When a free-standing (-111) film of 6 cation layers cut from monoclinic (P21/c) HfO2 (with 2 H2O taken up on each face, doped with 1 Si for Hf per 44 Å² cell, dopants in the middle layers) is calculated with r2SCAN+rVV10 (remark: not checked against measurements; sensitive to the arrangement of H), the magnitude of the change on doping in the vacuum-level step is 0.06 eV.
When a free-standing (-111) slab of monoclinic (P21/c) ZrO2 with 6 cation layers (2 H2O on each face, 2 Y_Zr + 1 V_O per 44 Å² cell, dopants mid-film) is calculated with PBEsol on r2SCAN+rVV10 geometries (remark: not checked against measurements; sensitive to the arrangement of H), the magnitude of the change on doping in the vacuum-level step is 0.39 eV.